First-principles data

Task: estimate the HISS result for GaCoMg (I4mm) (remark: doubtful).
Answer: V/N 15.5 Å^3/atom

Q: What does DFT (r2SCAN) give for ZnNa2GeSeS3 (Cm)?
A: The V/N is 22.1 Å^3/atom.